Computed values

1. SiC (P6_3mc, No. 186), interstitial Cu at the (3,1) single Shockley stacking fault on the (0001) plane, 4H stacking, Zhdanov indices ordered towards the Si face, total charge +1 e: HSE06 on r2SCAN geometries (VASP) (remark: not checked against measurements; uncertain by about 0.005 eV from the potential step across the fault) E_seg to the most favorable site near the polar fault's center, referenced to the side where the guest is lower in energy (negative = binding) 0.014 eV
2. substitutional Ge at the Si site 2.1 Å below the Sc-terminated ScSi(010) surface, unit-cell axes c < a < b: BEEF-vdW on rescaled rev-vdW-DF2 geometries (remark: the same calculation in rev-vdW-DF2 missed its lab check on pure metals; run without spin, though it may be magnetic; reference state: run without spin, though it may be magnetic) energy of segregation from the corresponding site 5.4 Å deep to this site (negative if favorable) -0.01 eV